Simulation summary

* BaGaIrO6 (11-20) (No. 149), film thickness 7.8 Å: r2SCAN meta-GGA EA 5.82 eV
* PdSn3Sr2 (No. 69), Li_Pd center, 1-in-4 replacement: DFT (PBEsol) substitution energy E_sub 0.42 eV
* tin arsenide (SnAs) (No. 194), (10-10) slab, film thickness 10.3 Å: HISS theoretical energy gap 0.00 eV
* MgHgGa2Al2S6Se2 (P1): HSE06 hybrid DFT (remark: doubtful: it includes the strain energy of another functional's geometry) mixing enthalpy with respect to P1 HgGaAlS3Se and P1 MgGaAlS3Se 0.159 meV per atom